Computed values

| Formula | Symmetry | Functional | Calculated bandgap energy [eV] |
|---|---|---|---|
| BaMgO2 | P3121 | TASK | 5.5 |
| AlGeTe3 | P-31m, No. 162 | HSE06 hybrid DFT | 1.7 |
| HfSi2O6 | C2/c | HSE06 hybrid DFT | 7.4 |
| Si2Se | Cmcm, No. 63 | HSE06 hybrid DFT | 0.5 |